When thermal ALD of TaN on N-terminated ε-TaN(10-11) from Ta(N(CH3)2)5, then H2, then NH3 (doses: 10 Pa for 2 s then 100 Pa for 10 s then 100 Pa for 10 s, with 5 s purges) is calculated with a mean-field microkinetic model on optB88-vdW//rev-vdW-DF2 (worse than guessing on published processes) (remark: this model missed its lab check; the model lacks some of a nitride's states, so a lack of growth may be false; the model has no sink for the precursor's carbon, so any that stays limits growth; self-limited growth, off the film's composition), the net N growth per cycle (400 °C) is 0.39 atoms/nm² and the net Ta growth per cycle (400 °C) is 0.26 atoms/nm².